## the aqueous equilibrium [Zn(C3H4N2)(H2O)5]²⁺ + C3H4N2 ⇌ [Zn(C3H4N2)2(H2O)4]²⁺ + H2O, ligand, in any protonation state: imidazole
LC-ωPBE-D3(BJ)/SMD//B3LYP-D4 with no outer waters results
remark: the same calculation in ωB97M-V/SMD missed its lab check; the method's mean absolute error on like measurements is 8.8 log units
log₁₀ K_bind (25 °C): 3.9

## Ru2Si [Pnma], (110) top surface, current in that plane and perpendicular to [1-10], single crystal with fully diffuse surfaces
r²SCAN + a Boltzmann size-effect model results
remark: not checked against measurements; its bulk resistivity comes from a calculation that missed its lab check
electrical resistivity as a 5 nm thin film at 295 K: 64.3 micro-ohm cm
electrical resistivity as a 10 nm thin film at 295 K: 55.0 micro-ohm cm
electrical resistivity as a 20 nm thin film at 295 K: 50.5 micro-ohm cm

## amorphous form of InGaZnO4, In atom (bonded to 6 O; 2.44 Å from the defect) at interstitial H (charge +1; as a hydroxyl; nearest metals In at 2.4 Å, Zn at 2.5 Å, Zn at 2.6 Å, In at 2.6 Å and Ga at 2.7 Å)
LAK on r²SCAN geometries results
remark: such values missed their lab check, which had only other elements; a learned potential made the glass
¹¹⁵In quadrupolar coupling constant C_Q: -180 MHz

## SiCl3OCH3(ads) → SiCl2OCH3(ads) + Cl(ads) on Si-terminated TaSi2(10-12)
RPBE//rev-vdW-DF2 results
remark: not checked against measurements
ΔE_rxn (species adsorbed separately): -0.83 eV